DFT results

According to HSE, a neutral cesium vacancy in CsCrSe₂ (cesium chromium selenide) in R3̄m, no. 166 (relative to the pure elements, supercell of 52 atoms) (remark: doubtful: it includes the strain energy of another functional's geometry) has a formation energy of 1.63 eV.

At the PET-OMat-S (machine-learned potential) level, a neutral germanium antisite on the cobalt site (site 3 of 5) in FeCo₁₄Ge (iron cobalt germanide) in P4/mmm, no. 123 (relative to the pure elements, supercell of 32 atoms) shows a formation energy of -0.42 eV.

At the SOGGA11 level, a neutral silver vacancy in intermetallic Ca₂Pd₃Ag in P6₃/mmc, no. 194 (relative to the pure elements, supercell of 36 atoms) (remark: doubtful: it includes the strain energy of another functional's geometry) shows a formation energy of 0.84 eV.

At the GGA-PBEsol level, a neutral Cu-on-Zn antisite in Ti6CuZn in P4/mmm (32-atom cell, from the pure elements) shows a formation energy of 0.56 eV.

At the PET-OMat-S (machine-learned potential) level, a neutral copper vacancy (site 2 of 2) in intermetallic SrNiCu₂ in R3m, no. 160 (relative to the pure elements, supercell of 32 atoms) shows a formation energy of 0.91 eV.

At the r²SCAN level, a neutral silver antisite on the copper site (next to 12 Cu) in intermetallic Ag₄Cu₃ in R3̄m, no. 166 (28-atom supercell, Ag-rich conditions) shows a formation energy of 0.22 eV.

At the TM level, a neutral Al-on-Pd antisite (8-fold site) in Mg3Pd4Al2 in P-3m1 (36-atom cell, from the pure elements) (remark: doubtful: it includes the strain energy of another functional's geometry) shows a formation energy of 1.36 eV.

At the HSE level, a neutral indium vacancy (site 4 of 4) in ordered InAs₀.₈₇₅Sb₀.₁₂₅ in R3, no. 146 (relative to the pure elements, supercell of 32 atoms) (remark: doubtful: it includes the strain energy of another functional's geometry) shows a formation energy of 2.36 eV.